Simulation summary

SrAg2Te2 (Fmmm) | revTPSS | calculated band gap 0.66 eV
o-hafnia (#29), under uniaxial strain of -3% in the [010] direction, other dimensions fixed | r2SCAN | calculated band gap 5.01 eV; vs measured: unstrained HfO2 (phase not stated): band gap 5.5 eV
HgCd2Sn2Te5 (#44), fixed HgPb2Sn2Te5 cell | HISS | calculated band gap 0.00 eV
PdCo8 (I4/mmm), +1% biaxial strain in the (001) plane | HSEsol | calculated band gap 0.00 eV
Al2B2SbAs3 (#8) | HISS (remark: doubtful) | calculated band gap 0.41 eV
LuScTe2BrCl (#25) | HISS | calculated band gap 1.63 eV
ordered RbKSe0.75S0.25 (#6) | HSE06 | calculated band gap 2.91 eV
ordered In0.6Ga0.4As (#119), fixed In3Ga2P5 cell | r2SCAN | calculated band gap 0.87 eV
CsIn3Br4 (#65), fixed TlIn3Br4 cell | rev-vdW-DF2 | calculated band gap 1.53 eV
TiTa2CN2 (#156), fixed TiW2CN2 cell | HSE06 | calculated band gap 0.00 eV
Mg3ZnSe4 (P-43m), at 10 GPa | HSE06 | calculated band gap 3.83 eV
Sc2Zn (#139), fixed Hf2Zn cell | r2SCAN | calculated band gap 0.00 eV
CdGa2S3Se (#1) | HSE06 | calculated band gap 2.96 eV
ordered Cs1.5Rb0.5AuP (#6), biaxially strained by +3% in the (001) plane | LDA | calculated band gap 0.71 eV
ordered Mg0.75Zn0.25Se0.25Te0.75 (#8), biaxially strained by -1.5% in the (100) plane | HSE06 | calculated band gap 2.52 eV
Pb3Sn2SeTe4 (I4mm), at 6 GPa | HSE06 (remark: doubtful: the gap is so narrow that the bands may be crossed or inverted) | calculated band gap 0.07 eV
ordered Ga0.5Al0.5N (#166), +1.6% strain applied along the [11-20] axis | HSE06 | calculated band gap 3.46 eV
Nb2Ni4Al3Ge3 (#139), at 20 GPa | HISS | calculated band gap 0.00 eV
FePd2Cu (#123), under uniaxial strain of +1.5% in the [001] direction, other dimensions fixed | HISS (remark: doubtful: it relaxed to a cell whose proportions differ from the given one's by over 8%) | calculated band gap 0.00 eV
InAu2Sb (R-3m), +2.4% uniaxial strain along [1-100] | PBEsol | calculated band gap 0.00 eV
ZrAgIn (#63) | r2SCAN | calculated band gap 0.00 eV
LaY3Pd4O10 (Pm), +2.4% biaxial strain in the (001) plane | PBE0 | calculated band gap 3.49 eV
Au3NbSe4 (#215) | LDA | calculated band gap 0.59 eV
ScHfPtPd (#216) | r2SCAN | calculated band gap 0.00 eV
ScTaO4 (scandium tantalate) (#119), under uniaxial strain of -2.25% in the [001] direction, other dimensions fixed | WC | calculated band gap 2.69 eV
GaBNP (#156), biaxially strained by -4.5% in the (10-10) plane | vdW-DF-cx | calculated band gap 0.38 eV
BaPdAgIn (R3m) | HISS+SOC | calculated band gap 0.00 eV
Hf2CGe (#160) | r2SCAN | calculated band gap 0.00 eV
MgSc2SiO6 (#148) | RS-DDH | calculated band gap 7.30 eV
ordered W0.75Mo0.25S0.5Se1.5 (#156), biaxially strained by +0.75% in the (0001) plane | HISS | calculated band gap 0.77 eV
NaHgPS4 (#82) | DD-RSH-CAM | calculated band gap 4.06 eV
PbMg4SeTe4 (I4/mmm) | HSE06 | calculated band gap 0.94 eV